Simulation summary

Formula  Space group  Functional  Result
In2NAs  P-4m2, no. 115  DFT-PBEsol  mass per unit volume 6.254 g cm⁻³; mean nearest-neighbor separation 2.324 Å; unit cell dimension a 3.900 Å; c-axis length 5.560 Å; average nearest-neighbor distance at the 4-coordinate As site 2.570 Å
HfSi2N4  Cc, no. 9  DFT-PBEsol  mass per unit volume 6.461 g cm⁻³; mean nearest-neighbor separation 1.767 Å; unit cell dimension a 6.218 Å; b-axis lattice constant 9.615 Å; c-axis length 5.697 Å; interaxial angle β in the conventional cell 118.7 degrees